Calculated properties

## Al2BaGe2O8 (#147)
HSE06+BSE results
binding energy of the first direct exciton: 1.050 eV
lowest bright exciton energy: 4.989 eV
refractive index n at 589 nm with electron-hole interaction: 1.715

## scheelite-type HfSiO4 (I41/a), -2.4% biaxial strain in the (110) plane
HSE06+BSE results
binding energy of the first direct exciton: 0.870 eV
lowest bright exciton energy: 5.958 eV
refractive index n at 589 nm with electron-hole interaction: 2.052

## AlPS4 (#82)
HSE06+BSE results
binding energy of the first direct exciton: 0.578 eV
refractive index n at 589 nm with electron-hole interaction: 2.401

## CsHF (C2/m), at 1.5 GPa
HSE06+BSE results
binding energy of the first direct exciton: 1.192 eV
refractive index n at 589 nm with electron-hole interaction: 1.610

## AlAgCl3Br (#1)
G0W0+BSE results
binding energy of the first direct exciton: 1.554 eV
lowest bright exciton energy: 5.059 eV
refractive index n at 589 nm with electron-hole interaction: 1.706

## InSbF6 (#12), +0.75% [100]/[010] shear strain
HSE06+BSE results
binding energy of the first direct exciton: 0.963 eV
lowest bright exciton energy: 3.932 eV
refractive index n at 589 nm with electron-hole interaction: 1.838

## CBrN (Pmmn), at 8 GPa
HSE06+BSE results
binding energy of the first direct exciton: 1.247 eV
lowest bright exciton energy: 4.946 eV
refractive index n at 589 nm with electron-hole interaction: 2.083

## K4H2ClBr (#10), under an applied pressure of 8 GPa
G0W0+BSE results
binding energy of the first direct exciton: 0.952 eV
lowest bright exciton energy: 6.405 eV
refractive index n at 589 nm with electron-hole interaction: 1.729